Ni2HfZrS6 (space group Fdd2) was studied in r²SCAN+rVV10, where its maximum local magnetic moment equals 1.36 Bohr magnetons, its μ_0M equals 0.00 T and its energy of the lowest non-ferromagnetic order relative to the ferromagnetic state equals -132 meV per magnetic atom.
Ti2FeCoSi (space group Cm) was studied in r2SCAN, where its maximum local magnetic moment equals 2.34 Bohr magnetons, its μ_0M equals 0.00 T, its magnitude of the spin polarisation P at the Fermi energy equals 0.00 % and its energy of the lowest non-ferromagnetic order relative to the ferromagnetic state equals -6 meV per magnetic atom.
Fe2SiO4 (space group C2/m) was studied in r2SCAN (remark: the magnetic order is undecided), where its maximum local magnetic moment equals 3.23 Bohr magnetons and its μ_0M equals 0.00 T. Measurements on Fe2SiO4 (olivine, Pnma) find an ordered moment of 3.9 μB (for Fe, Fe II site, neutron diffraction).
Within r2SCAN, CoNi2Ge2 (space group P21/m) (remark: the magnetic order is undecided) is found to have a maximum local magnetic moment of 1.96 Bohr magnetons, a μ_0M of 0.33 T, a magnitude of the spin polarisation P at the Fermi energy of 24 % and an energy of the lowest non-ferromagnetic order relative to the ferromagnetic state of 0.0 meV per magnetic atom.
Within r²SCAN+U, Fe3InO6 (space group Ia-3) is found to have a maximum local magnetic moment of 3.96 Bohr magnetons, a μ_0M of 0.00 T and an energy of the lowest non-ferromagnetic order relative to the ferromagnetic state of -107 meV per magnetic atom.
Within r2SCAN, V3O7 (space group C2/c) (remark: the magnetic order is undecided) is found to have a maximum local magnetic moment of 0.39 Bohr magnetons, a μ_0M of 0.10 T and an energy of the lowest non-ferromagnetic order relative to the ferromagnetic state of 0.0 meV per magnetic atom.
Within r²SCAN+U+rVV10, Bi2CoO5 (space group Cmc2_1) is found to have a maximum local magnetic moment of 2.87 Bohr magnetons, a μ_0M of 0.00 T and an energy of the lowest non-ferromagnetic order relative to the ferromagnetic state of -252 meV per magnetic atom.
Within r2SCAN, Hf6MnCo9Si2 (space group P-3m1) (remark: the magnetic order is undecided) is found to have a maximum local magnetic moment of 2.52 Bohr magnetons, a μ_0M of 0.29 T, a magnitude of the spin polarisation P at the Fermi energy of 30 % and an energy of the lowest non-ferromagnetic order relative to the ferromagnetic state of 3 meV per magnetic atom.
Within r²SCAN+U+rVV10, CrWO2Cl4 (space group C2/m) (remark: the magnetic order is undecided) is found to have a maximum local magnetic moment of 2.36 Bohr magnetons, a μ_0M of 0.31 T and an energy of the lowest non-ferromagnetic order relative to the ferromagnetic state of 0.0 meV per magnetic atom.
Sr2LaSi (space group C2/c) was studied in r2SCAN (remark: the magnetic order is undecided), where its maximum local magnetic moment equals 0.09 Bohr magnetons, its μ_0M equals 0.01 T and its magnitude of the spin polarisation P at the Fermi energy equals 4 %.
LaRuSiO5 (space group P212121) was studied in r2SCAN (remark: the magnetic order is undecided), where its maximum local magnetic moment equals 0.60 Bohr magnetons, its μ_0M equals 0.12 T and its energy of the lowest non-ferromagnetic order relative to the ferromagnetic state equals -6 meV per magnetic atom.
Within r2SCAN, La2NbO5 (space group P2_1/c) is found to have a maximum local magnetic moment of 0.35 Bohr magnetons, a μ_0M of 0.00 T and an energy of the lowest non-ferromagnetic order relative to the ferromagnetic state of -26 meV per magnetic atom.